Simulation summary

At the r2SCAN+U level, Sm2CoScO6 (space group P21/c) shows a closest Co–O contact distance of 1.93 Å, a closest Sc–O contact distance of 2.07 Å and a closest Sm–O contact distance of 2.32 Å.
According to DFT-r2SCAN, brownmillerite-type Sr$_{2}$In$_{2}$O$_{5}$ has a closest In–O contact distance of 2.03 Å and a closest Sr–O contact distance of 2.48 Å.
According to r2SCAN+rVV10, CeSnAsN (space group #166) has a closest Ce–N contact distance of 2.27 Å and a closest Sn–As contact distance of 2.71 Å.
At the DFT-r2SCAN level, monoclinic Gd$_{2}$O$_{3}$ (space group #12) shows a closest Gd–O contact distance of 2.23 Å.
At the r2SCAN+rVV10 level, ScP$_{2}$Se$_{6}$ (space group #146) shows a closest P–Se contact distance of 2.19 Å and a closest Sc–Se contact distance of 2.70 Å.
At the r2SCAN+rVV10 level, C (space group P6/mmm) shows a shortest C–C bond length of 1.42 Å.
According to r2SCAN+rVV10, the lanthanum arsenide La$_{4}$As$_{3}$ (space group #166) has a closest La–As contact distance of 2.98 Å.
At the r2SCAN+U level, SrV2O5 (space group Pmmn) shows a closest V–O contact distance of 1.65 Å and a closest Sr–O contact distance of 2.48 Å.
According to r2SCAN+rVV10, ZnSiP (space group #8) has a closest Si–P contact distance of 2.26 Å and a closest Zn–P contact distance of 2.31 Å.
At the DFT-r2SCAN level, monoclinic Cu$_{2}$GeS$_{3}$ shows a closest Ge–S contact distance of 2.21 Å and a closest Cu–S contact distance of 2.27 Å.
At the r2SCAN+rVV10 level, InGeS3 (space group P-31m) shows a closest Ge–S contact distance of 2.22 Å and a closest In–S contact distance of 2.67 Å.
According to r2SCAN+U, cubic CaMn$_{7}$O$_{12}$ has a closest Mn–O contact distance of 1.93 Å and a closest Ca–O contact distance of 2.64 Å.
According to DFT-r2SCAN, Ruddlesden–Popper La$_{4}$Co$_{3}$O$_{10}$ (space group #14) has a closest Co–O contact distance of 1.92 Å and a closest La–O contact distance of 2.38 Å.
At the r2SCAN+rVV10 level, Ga2TeSe2 (space group I41md) shows a closest Ga–Se contact distance of 2.41 Å and a closest Ga–Te contact distance of 2.57 Å.
According to r2SCAN+U, HfV2O6 (space group C2/m) has a closest V–O contact distance of 1.68 Å and a closest Hf–O contact distance of 2.07 Å.
At the DFT-r2SCAN level, the palladium arsenide Pd$_{3}$As (space group #82) shows a closest Pd–As contact distance of 2.47 Å.